ScAuSnS2Se (Cmcm) / DFT (LDA) / computed widest gap near the Fermi level: 0.307 eV / computed gap between filled and empty levels: 0.307 eV
Sc4BiTe2Se (P2/m), neutral Bi-on-Sc antisite (next to 2 Bi, 1 Se and 3 Te), 32-atom cell, from the pure elements / r2SCAN+SOC (remark: doubtful: it includes the strain energy of another functional's geometry) / defect formation energy: 3.37 eV